Calculated properties

| Formula | Space group | System | Method | Remark | Result |
|---|---|---|---|---|---|
| InAs | F-43m | in shear on (111) along [1-10], other stresses relaxed | RPBE | - | true shear stress (at 21% shear strain) 3.32 GPa; true shear stress (at 24.5% shear strain) 3.60 GPa; true shear stress (at 28% shear strain) 3.77 GPa; true shear stress (at 31.5% shear strain) 3.86 GPa; true shear stress (at 33.3% shear strain) 3.89 GPa; true shear stress (at 35% shear strain) 3.86 GPa |
| hexagonal Pd2Si (palladium silicide) | P-62m | Fe2P-type phase, under pure shear stress on (0001) along [-12-10] | RPBE | - | true shear stress (at 15.4% shear strain) 8.84 GPa; true shear stress (at 17.5% shear strain) 8.60 GPa; true shear stress (at 21% shear strain) 7.77 GPa |
| ZrN | Fm-3m | in shear on (111) along [1-10], other stresses relaxed | r²SCAN | - | true shear stress (at 1.4% shear strain) 2.40 GPa; true shear stress (at 3.5% shear strain) 6.01 GPa; true shear stress (at 7% shear strain) 12.1 GPa; true shear stress (at 10.5% shear strain) 17.7 GPa; true shear stress (at 14% shear strain) 22.4 GPa; true shear stress (at 17.5% shear strain) 26.1 GPa |
| cubic CoSi2 (cobalt disilicide) | Fm-3m | fluorite phase, (110)[1-10] shear deformation with the remaining strain components free to relax | GGA-PBEsol | past the first instability in r2SCAN | true shear stress (at 21% shear strain) 11.5 GPa; true shear stress (at 24.5% shear strain) 13.6 GPa; true shear stress (at 28% shear strain) 15.8 GPa; true shear stress (at 31.5% shear strain) 18.6 GPa; true shear stress (at 35% shear strain) 21.4 GPa; true shear stress (at 38.5% shear strain) 24.1 GPa |
| cubic NbN (niobium nitride) | Fm-3m | [1-10] shear on (110) at fixed hydrostatic p = 8 GPa, other σij relaxed, σ and ε taken with respect to the unsheared state at p | GGA-PBEsol | in r2SCAN the structure is unstable, or nearly so, even before it's strained | true shear stress (at 21% shear strain) 32.0 GPa; true shear stress (at 24.5% shear strain) 25.7 GPa |
| cubic Al3Sc (scandium trialuminide) | Pm-3m | AuCu₃-type structure, shear strain on (110) in [1-10], with all other stresses allowed to relax | r²SCAN | - | true shear stress (at 1.4% shear strain) 1.17 GPa; true shear stress (at 3.5% shear strain) 2.87 GPa; true shear stress (at 7% shear strain) 5.46 GPa; true shear stress (at 10.5% shear strain) 7.62 GPa; true shear stress (at 14% shear strain) 9.26 GPa; true shear stress (at 17.5% shear strain) 10.1 GPa |
| orthorhombic NiAl3 (nickel trialuminide) | Pnma | Fe3C-type structure (c < a < b), (110)[001] shear, other stress components relaxed | RPBE | past the peak, where the crystal may have given way | true shear stress (at 14% shear strain) 4.22 GPa |
| hexagonal TaN (tantalum nitride) | P-62m | ε-phase, shear system (11-20)[0001], fully relaxed except for the applied shear stress | RPBE | - | true shear stress (at 17.5% shear strain) 22.8 GPa; true shear stress (at 19.2% shear strain) 22.3 GPa; true shear stress (at 21% shear strain) 21.3 GPa |
| hexagonal BN (boron nitride) | P63mc | WZ, (0001)[1-100] shear loading, other σij = 0 | GGA-PBEsol | - | true shear stress (at 1.4% shear strain) 4.66 GPa; true shear stress (at 3.5% shear strain) 11.6 GPa; true shear stress (at 7% shear strain) 23.0 GPa; true shear stress (at 10.5% shear strain) 33.8 GPa; true shear stress (at 14% shear strain) 43.8 GPa; true shear stress (at 17.5% shear strain) 52.8 GPa |
| cubic Co (cobalt) | Fm-3m | under (111)[1-10] shear, all other stress components relaxed | r²SCAN | - | true shear stress (at 12.2% shear strain) 5.00 GPa; true shear stress (at 14% shear strain) 1.13 GPa |
| orthorhombic TiSi2 (titanium disilicide) | Cmcm | C49, axes ordered a < c < b, (001)[100] shear, other stress components relaxed | r²SCAN | - | true shear stress (at 1.4% shear strain) 1.98 GPa; true shear stress (at 3.5% shear strain) 4.89 GPa; true shear stress (at 7% shear strain) 9.43 GPa; true shear stress (at 10.5% shear strain) 13.4 GPa; true shear stress (at 14% shear strain) 16.5 GPa |
| CdSe | F-43m | in shear on (111) along [1-10], other stresses relaxed | GGA-PBEsol | - | true shear stress (at 1.4% shear strain) 0.15 GPa; true shear stress (at 3.5% shear strain) 0.39 GPa; true shear stress (at 7% shear strain) 0.75 GPa; true shear stress (at 10.5% shear strain) 1.09 GPa; true shear stress (at 14% shear strain) 1.39 GPa; true shear stress (at 17.5% shear strain) 1.63 GPa |